Computed values

compound  space group  case  functional  remark  result  experiment
Mn2SeTe  -  sheet  AM05  not the ground state; doubtful  electron work function 4.42 eV  -
CuAu₇  C2/m, No. 12  +1% biaxial strain in the (100) plane  EAM (force field)  -  average volume per atom 16.1 Å³ per atom  -
Y₂Tl₂S₃O  Pm, No. 6  on the lattice of K2Y2S3O  PBE  -  CBM effective mass 0.67 m0  -
K2TaNbO6  P4/mmm  +4.5% uniaxial strain along [100], other dimensions held  LDA  -  elastic strain energy 31.52 meV/atom; uniaxial stress (tension positive) 16.79 GPa  -
AlCuF₄  Cmmm, No. 65  -  LDA  -  ΔEf -2.82 eV/atom  -
Pb4SeTe3  R3m  -  PBE  -  average volume per atom 45.3 Å³ per atom  -
NiAs-type MoN  P6₃/mmc, No. 194  -  LDA  -  unit-cell edge length a 2.817 Å; c 5.624 Å; mass density 9.451 g cm⁻³; average nearest-neighbor distance 2.150 Å  MoN (hexagonal): density 9.18 g/cm³ (theoretical (full) density)
Hf5MoC4  P-3m1  at 8 GPa  PBEsol  -  average volume per atom 13.7 Å³ per atom  -
BiCu₄LiO₄  C2, No. 5  -1.5% biaxial strain in the (001) plane, other dimensions held  MACE-MPA-0 (machine-learned potential)  -  elastic strain energy 2.133 meV/atom; average in-plane stress (σxx + σyy)/2 (tensile > 0) -1.669 GPa  -
MgCaNH  I4₁md, No. 109  -0.75% biaxial strain in the (100) plane  PBE+D3(BJ)  -  calculated Eg (direct) 1.640 eV  -
Sc₃InO₆  Pm, No. 6  at 8 GPa  r2SCAN  -  CBM effective mass 0.54 m0  -
NbTi₂CN₂  Immm, No. 71  -  revPBE  -  average DOS within approximately ±0.2 eV of the Fermi level 0.365 states/eV per atom  -
MgKCsSe₂  P4̄m2, No. 115  -  PBEsol  -  average volume per atom 33.5 Å³ per atom  -
AlFeMo  I4mm, No. 107  -  PBEsol  -  ΔEf -0.23 eV/atom  -
Ge₃Sn₃N₈  P6̄, No. 174  -  PBE  -  average volume per atom 14.7 Å³ per atom  -
BiNiMg₃  P4₂/mnm, No. 136  -  PBE  -  largest on-site spin moment 0.000 μ_B  -